[r2SCAN] Ga3AlAs2P2 [Pmm2] (remark: without LO-TO splitting): highest Γ-point phonon frequency = 428 cm^-1
[r2SCAN0+SOC] ZnSc2GeN4 [I-4, #82], cell parameters taken from ZnSc2SnN4: calculated energy band gap = 4.83 eV
[MACE-MPA-0 (machine-learned potential)] KNaMgSiS4 [I222, #23]: largest normal-mode wavenumber at the simulation cell's Brillouin-zone center = 489.7 cm^-1
[r2SCAN] Ni2Sn3 [P63/mmc]: density of electronic states g(E) within roughly 0.2 eV on either side of the Fermi level = 0.324 states/eV per atom, G_VRH = 50.72 GPa, Young's modulus (Voigt–Reuss–Hill average) = 131.4 GPa, C11 = 165.6 GPa, C12 = 87.28 GPa, C13 = 68.54 GPa
[r2SCAN] hexagonal GaP: formation energy per atom = -0.52 eV/atom; vs experimental value: GaP (zincblende, F-43m): formation enthalpy = -102.5 kJ/mol (300 K)
[r2SCAN] Sr2MnO3 [Immm], +1% uniaxial strain along [010]: density of electronic states g(E) within roughly 0.2 eV on either side of the Fermi level = 0.101 states/eV per atom, spin polarisation near the Fermi level = 5.13 %, largest atomic spin magnetic moment = 3.236 μ_B, E(ε) − E(0) = 0.852 meV atom⁻¹, σ_uniaxial (tensile > 0) = 1.980 GPa
[HSE06] RuIn3 [P42/mnm], -1% biaxial strain in the (110) plane: average volume per atom = 22.0 Å³/atom
[r2SCAN+D3(BJ)] ZrVBr6 [P-31m, #162]: average volume per atom = 30.2 Å³/atom
[r2SCAN+SOC] ZrGeSb [P4/nmm, #129], +2% axial strain in the [001] direction: calculated energy band gap = 0.00 eV
[PBEsol] ZnAlNO [Pmc21, #26]: average volume per atom = 11.0 Å³/atom
[r2SCAN] ordered Ca2AsBr0.5I0.5 [R-3m, #166], applied [11-20]–[1-100] shear of +3%: lowest Γ-point phonon frequency excluding acoustic modes (imaginary reported as negative) = 41.00 cm^-1, average ε∞ = 5.458, n∞ (orientational average) = 2.336
[PBEsol] Mo2N [P-31m, #162], cell parameters taken from Ta2N: average nearest-neighbour interatomic distance = 2.119 angstrom, ⟨dNN⟩ (Mo site, 3-fold coordination) = 2.136 angstrom